Computed values

Calculations on PtBiSe (No. 198) with r2SCAN yield a DOS near EF (about ±0.4 eV) of 0.411 states/eV per atom.
Calculations on CoAg2Al2 (No. 160) with r2SCAN yield a DOS near EF (about ±0.4 eV) of 0.380 states/eV per atom, a spin polarisation of the electronic states near the Fermi level of -16.49 % and a largest atomic spin magnetic moment of 1.683 μ_B.
Calculations on a neutral H interstitial defect in Y3PtZn2 (No. 164) (36-atom cell) with mBEEF yield a DOS near EF (about ±0.4 eV) of 0.542 states/eV per atom.
Calculations on Ru substituting for Fe in FePd6In (P4/mmm) (1 in 4) with optPBE-vdW yield a DOS near EF (about ±0.4 eV) of 0.863 states/eV per atom, a spin polarisation of the electronic states near the Fermi level of -20.61 %, a total magnetic moment per cell of 15.17 μ_B and a largest atomic spin magnetic moment of 3.253 μ_B.
Calculations on a neutral missing Ag atom (4-fold site) in Ag3As2O8 (No. 2) (26-atom cell) with r2SCAN yield a DOS near EF (about ±0.4 eV) of 0.264 states/eV per atom.
Calculations on CuGe4 (No. 152) with PBEsol yield a DOS near EF (about ±0.4 eV) of 0.409 states/eV per atom.
Calculations on ZrNb5C5 (No. 2) with r²SCAN+SOC yield a DOS near EF (about ±0.4 eV) of 0.357 states/eV per atom.
With optB88-vdW, we obtain for TaSi6C7 (No. 160) a DOS near EF (about ±0.4 eV) of 0.153 states/eV per atom.
With rVV10, we obtain for Fe incorporated on the Sn sublattice (next to 6 Te) in ZrSnS2Te2 (No. 156) (1 in 8) a DOS near EF (about ±0.4 eV) of 0.429 states/eV per atom, a spin polarisation of the electronic states near the Fermi level of -6.54 %, a total magnetic moment per cell of 1.242 μ_B and a largest atomic spin magnetic moment of 1.438 μ_B.
Calculations on BaPd2P2 (No. 67) with HSE06 yield a DOS near EF (about ±0.4 eV) of 0.430 states/eV per atom.
With mBEEF, we obtain for rutile VO2 (P42/mnm) a DOS near EF (about ±0.4 eV) of 0.436 states/eV per atom, a spin polarisation of the electronic states near the Fermi level of 99.86 % and a largest atomic spin magnetic moment of 1.183 μ_B.
With PBEsol, we obtain for La incorporated on the Ca sublattice in ordered Ba0.875Ca0.125 (No. 225) (1 in 4) a DOS near EF (about ±0.4 eV) of 1.691 states/eV per atom.